DFT results

| formula | space group | system | measured | theory | result |
|---|---|---|---|---|---|
| D022 VPt3 | - | - | VPt3 (phase not stated): ordered moment = 1 μB (for V, 1.7 K, atomically ordered) | HSE12s | density of states within about 0.4 eV of the Fermi level 0.573 states/eV per atom; spin polarisation near the Fermi level 36.85 %; largest spin moment on one atom 2.115 μB |
| La6YS8 | I4/mmm | neutral Y-on-La antisite, 30-atom cell | - | hybrid DFT (HSE06) | density of states within about 0.4 eV of the Fermi level 0.362 states/eV per atom |
| C14 TiCr2 | P63/mmc | Pd(Cr) defect (6-fold site), 1 in 24 | - | r²SCAN+rVV10 | density of states within about 0.4 eV of the Fermi level 0.736 states/eV per atom |
| Mg4Pd5Bi4 | R3m | In(Mg) defect (13-fold site), 25% In | - | r²SCAN+SOC | density of states within about 0.4 eV of the Fermi level 0.325 states/eV per atom |
| Zr8ZnO9 | P1 | close pair | - | hybrid DFT (HSE06) | density of states within about 0.4 eV of the Fermi level 0.187 states/eV per atom |
| Pt2CuIn | I4/mmm | - | - | hybrid DFT (HSE06) | density of states within about 0.4 eV of the Fermi level 0.232 states/eV per atom |
| YRhBi2 | P4/nmm | V(Rh)^{0} defect, 32-atom cell | - | BEEF-vdW | density of states within about 0.4 eV of the Fermi level 0.641 states/eV per atom |
| MgAu3Cu | C2/c | neutral Au-on-Mg antisite, 30-atom cell | - | TASK | density of states within about 0.4 eV of the Fermi level 0.259 states/eV per atom |